Calculated properties

Compound  Case  Theory  Remark  Result
[Ru(H$_2$O)$_6$]³⁺ + H$_2$PO$_4$⁻ ⇌ [Ru(H$_2$PO$_4$)(H$_2$O)$_5$]²⁺ + H$_2$O in water  ligand, in any protonation state: phosphate  PBE0-D3(BJ)/SMD//B3LYP-D4 with no outer waters  the same calculation in ωB97M-V/SMD missed its lab check; the method's mean absolute error on like measurements is 8.8 log units  base-10 logarithm of the binding constant K at 25 °C 12.3
[Ga(H$_2$O)$_6$]³⁺ + C$_2$F$_3$O$_2$⁻ ⇌ [Ga(C$_2$F$_3$O$_2$)(H$_2$O)$_5$]²⁺ + H$_2$O in water  ligand, in any protonation state: trifluoroacetate  DLPNO-CCSD(T)/CBS//B3LYP-D4 plus ωB97M-V/SMD solvation with no outer waters  the same calculation in ωB97M-V/SMD missed its lab check; the method's mean absolute error on like measurements is 9.5 log units  base-10 logarithm of the binding constant K at 25 °C 7.2
the aqueous equilibrium [Hg(H2O)6]²⁺ + C2H2N3⁻ ⇌ [Hg(C2H3N3)(OH)(H2O)]⁺ + 4 H2O  ligand, in any protonation state: 1,2,4-triazole  PBE0-D3(BJ)/SMD//B3LYP-D4 with no outer waters  the same calculation in ωB97M-V/SMD missed its lab check; the method's mean absolute error on like measurements is 8.8 log units  base-10 logarithm of the binding constant K at 25 °C 26.0
the aqueous equilibrium [Mn(HO2)2(H2O)4] + HO2⁻ ⇌ [Mn(HO2)3(H2O)3]⁻ + H2O  ligand, in any protonation state: peroxide  PBE0-D3(BJ)/SMD//B3LYP-D4 with no outer waters  the same calculation in ωB97M-V/SMD missed its lab check; the method's mean absolute error on like measurements is 8.8 log units  base-10 logarithm of the binding constant K at 25 °C 5.5
the aqueous equilibrium [CuF2(H2O)4] + F⁻ ⇌ [CuF3(H2O)3]⁻ + H2O  -  r²SCAN-D4/SMD//B3LYP-D4 with 12 explicit outer waters  the same calculation in ωB97M-V/SMD missed its lab check; the method's mean absolute error on like measurements is 1.9 log units; a structure keeps a stray imaginary mode  base-10 logarithm of the binding constant K at 25 °C -0.7
aqueous-phase ligand substitution [Cu(H$_2$O)$_6$]²⁺ + C$_6$H$_4$NO$_2$⁻ → [Cu(C$_6$H$_4$NO$_2$)(H$_2$O)$_4$]⁺ + 2 H$_2$O  ligand, in any protonation state: picolinate  LC-ωPBE-D3(BJ)/SMD//B3LYP-D4 with no outer waters  the same calculation in ωB97M-V/SMD missed its lab check; the method's mean absolute error on like measurements is 8.8 log units  base-10 logarithm of the binding constant K at 25 °C 19.3
the aqueous equilibrium [Fe(CN)3(H2O)3] + CN⁻ ⇌ [Fe(CN)4(H2O)2]⁻ + H2O  ligand, in any protonation state: cyanide  LC-ωPBE-D3(BJ)/SMD//B3LYP-D4 with no outer waters  the same calculation in ωB97M-V/SMD missed its lab check; the method's mean absolute error on like measurements is 8.8 log units  base-10 logarithm of the binding constant K at 25 °C 16.6
aqueous equilibrium [Co(HO2)2(H2O)3] + HO2⁻ ⇌ [Co(HO2)3(H2O)3]⁻  ligand, in any protonation state: peroxide  r²SCAN-D4/SMD//B3LYP-D4 with 12 explicit outer waters  the same calculation in ωB97M-V/SMD missed its lab check; the method's mean absolute error on like measurements is 1.9 log units  base-10 logarithm of the binding constant K at 25 °C 4.2
stepwise complex formation [RhCl4(H2O)2]⁻ + Cl⁻ ⇌ [RhCl5(H2O)]²⁻ + H2O in water  -  r²SCAN-D4/SMD//B3LYP-D4 with no outer waters  the same calculation in ωB97M-V/SMD missed its lab check; the method's mean absolute error on like measurements is 8.8 log units  base-10 logarithm of the binding constant K at 25 °C 3.2
the aqueous equilibrium [Pd(H2O)4]²⁺ + C3H2O4²⁻ ⇌ [Pd(C3H2O4)(H2O)2] + 2 H2O  ligand, in any protonation state: malonate  PBE0-D3(BJ)/SMD//B3LYP-D4 with no outer waters  the same calculation in ωB97M-V/SMD missed its lab check; the method's mean absolute error on like measurements is 8.8 log units  base-10 logarithm of the binding constant K at 25 °C 26.8
the aqueous equilibrium [Fe(H2O)6]²⁺ + C2H7NO ⇌ [Fe(C2H7NO)(H2O)4]²⁺ + 2 H2O  ligand, in any protonation state: ethanolamine  ωB97M-V/SMD//B3LYP-D4 with no outer waters  this method missed its lab check; the method's mean absolute error on like measurements is 8.1 log units  base-10 logarithm of the binding constant K at 25 °C 5.7; standard Gibbs energy of reaction (Δ$_r$G°) at 25 °C -32.3 kJ/mol
ligand substitution reaction [Fe(H$_2$O)$_6$]³⁺ + CH$_4$N$_2$O → [Fe(CH$_4$N$_2$O)(H$_2$O)$_5$]³⁺ + H$_2$O in water  ligand, in any protonation state: urea  PBE0-D3(BJ)/SMD//B3LYP-D4 with no outer waters  the same calculation in ωB97M-V/SMD missed its lab check; the method's mean absolute error on like measurements is 8.8 log units  base-10 logarithm of the binding constant K at 25 °C 4.9